First-principles data

According to PET-OMAD-S (machine-learned potential), orthorhombic PbGe5C2 (space group Pmm2) has an elastic-constant Debye temperature TD of 339.3 K.

According to DFT (PBEsol), hexagonal Hf4CuGaC2 (space group P-6m2) has a bulk modulus B0 of 151 GPa.

According to SevenNet-0 (machine-learned potential), orthorhombic zinc zirconate (space group Pnma) has a volume of 11.9 Å^3/atom.

According to r2SCAN meta-GGA, monoclinic VRh (space group P2/m) has a shortest V nearest-neighbour distance of 2.483 Å and a largest V–ligand distance in the first coordination shell of 2.788 Å.

According to rev-vdW-DF2, Sb2S2Te (space group R3m) has an enthalpy of formation of -0.27 eV atom⁻¹.

At the MACE-MPA-0 (machine-learned potential) level, LaNiAl4Ge2 (space group R-3m) (+2% biaxial strain in the (0001) plane) shows a volume of 20.3 Å^3/atom.

At the DFT (PBEsol) level, rhombohedral Zr3Se2S (space group R32) shows a bulk modulus B0 of 138 GPa.

At the MACE-MPA-0 (machine-learned potential) level, tetragonal BaPb3O4 (space group I4mm) shows a wavenumber of the lowest-lying optical phonon at the Brillouin zone centre (negative if imaginary) of 51.74 1/cm.

According to r2SCAN+D3(BJ)-ATM, orthorhombic Al4NP2As (space group Pmm2) ([001] axis strained by +1%, remaining dimensions unchanged) (remark: doubtful) has an ε∞ (isotropic average) of 7.701 and a long-wavelength index of refraction (isotropic average) of 2.775.

At the PBE0 level, hexagonal NaIrTe2 (space group P63/mmc) (+0.75% equibiaxial strain in (0001)) shows a calculated band gap of 1.68 eV.

At the DFT (PBEsol) level, Na3TaSe2S2 (space group Fmm2) shows a Hill-averaged shear modulus GH of 4.67 GPa, a Hill Young's modulus EH of 13.07 GPa, a highest zone-center phonon frequency of the computed cell of 415.8 1/cm, an alloy formation enthalpy from the I-42m parent compounds Na3TaS4 and Na3TaSe4 of 0.431 meV/atom, a Poisson's ratio (Voigt–Reuss–Hill average) of 0.399 and a polycrystalline longitudinal sound velocity of 2.900 km s⁻¹.

According to DFT (PBEsol), orthorhombic disilicon dinitride oxide (space group Cmc21) has a Hill-averaged shear modulus GH of 92.52 GPa, a Hill Young's modulus EH of 222.6 GPa, a Poisson's ratio (Voigt–Reuss–Hill average) of 0.203, a polycrystalline longitudinal sound velocity of 9.460 km s⁻¹ and a shear sound speed (polycrystalline) of 5.774 km s⁻¹. In experiments on it, the shear modulus is 100 GPa (ceramic, 99.6% dense), the Young's modulus is 230 GPa (ceramic, extrapolated to zero porosity, MgO additive, ultrasonic phase comparison) and the Poisson's ratio is 0.2 (ceramic, hot-pressed).

According to HISS, CaMgRh2N2 (space group Fmmm) has a volume of 14.3 Å^3/atom.

According to MACE-MPA-0 (machine-learned potential), tetragonal TaRhCoZn (space group I-4m2) has a Hill-averaged shear modulus GH of 73.93 GPa, a Hill Young's modulus EH of 199.7 GPa, a c11 of 275.7 GPa, a c12 of 183.3 GPa, a c13 of 202.6 GPa and a c33 of 281.9 GPa.

According to HISS, hexagonal FrLuTe2 (space group P63/mmc) has a c13 of 18.52 GPa, a c33 of 60.72 GPa, a c44 of 18.91 GPa, a Poisson's ratio (Voigt–Reuss–Hill average) of 0.252, a polycrystalline longitudinal sound velocity of 2.808 km s⁻¹ and a shear sound speed (polycrystalline) of 1.617 km s⁻¹.

According to rVV10, monoclinic VSnS2Se2 (space group Pm) (at 6 GPa) has a volume of 20.3 Å^3/atom.

According to MACE-MPA-0 (machine-learned potential), orthorhombic Ti2MoGe2Si4 (space group C222) has an enthalpy of formation of -0.46 eV atom⁻¹.

At the DFT (PBEsol) level, HfTi3Si2C6 (space group P3m1) (+1.5% biaxial strain in the (0001) plane) (remark: doubtful) shows a static dielectric constant of 24.3.

According to r2SCAN meta-GGA, MnGa2S4 (space group I-4) (-3% biaxial strain in the (001) plane) has a net spin moment of 0.71 μB per atom.

According to AM05, BaBiO2I (space group I4mm) (remark: without LO-TO splitting) has a highest Γ-point phonon frequency of 395 1/cm.

According to r2SCAN+D3(BJ), Lu2PbCl2 (space group R-3m) has an enthalpy of formation of -1.55 eV atom⁻¹.

According to PET-MAD-S 1.6 (machine-learned potential), rhombohedral Cd3HgZn3Te7 (space group R3m) has a wavenumber of the lowest-lying optical phonon at the Brillouin zone centre (negative if imaginary) of 16.87 1/cm.

According to HSE06 hybrid DFT, tetragonal LaCoP (space group I41md) (constrained to the LaRhP lattice) has a largest atomic spin magnetic moment of 1.690 μB.

According to r2SCAN meta-GGA, PbSiGe2 (space group C2/m) has a volumetric mass density of 6.057 g/cm³, an average nearest-neighbor distance ⟨dNN⟩ of 2.484 Å, a unit-cell parameter a of 13.98 Å, a unit-cell parameter b of 4.146 Å, a c-axis lattice parameter of 7.300 Å and a lattice parameter β (conventional cell) of 99.51 deg.

At the r2SCAN meta-GGA level, HfPtAgCu (space group I-4m2) shows an in-plane ρλ product of 16.56 10⁻¹⁶ Ω m² and a ρλ along the c-axis of 38.34 10⁻¹⁶ Ω m².

At the MS-B86bl level, tetragonal RbKS (space group P42/mmc) shows an enthalpy of formation of -1.03 eV atom⁻¹.

According to r2SCAN+rVV10, L10 manganese aluminum (-0.5% uniaxial deformation along [100]) has a net spin moment of 1.34 μB per atom.

According to rMS-RPBEl, tetragonal TaAsO5 (space group P4/n) has a volume of 13.2 Å^3/atom.

According to rev-vdW-DF2, tetragonal Ti3Pt3Ge2Pb (space group I-4m2) (remark: doubtful: it includes the strain energy of another functional's geometry) has an enthalpy of formation of -0.69 eV atom⁻¹.

According to DFT (PBEsol), BaAl2O4 (space group Ama2) (-1% biaxial strain in the (001) plane) has an energy difference ΔE with respect to the unstrained lattice of 1.743 meV/atom and a mean in-plane stress (negative in compression) of -1.901 GPa.

At the r2SCAN meta-GGA level, PtCoO2 delafossite (+1.5% equibiaxial strain in (10-10)) (remark: doubtful: the average over energy may be far from the value at the Fermi level itself, and can even change the other way) shows a DOS within ~0.2 eV of EF of 0.134 states/eV per atom.

According to DFT (PBEsol), Mg3Y3AgSi2 (space group P-62m) (remark: doubtful) has a phonon-induced electrical resistivity parallel to the basal plane at room temperature of 111.3 micro-ohm cm, a ρph(300 K) along c of 25.84 micro-ohm cm, an electron-phonon coupling parameter of 0.156 and an electronic mean free path at room temperature of 10.85 nm.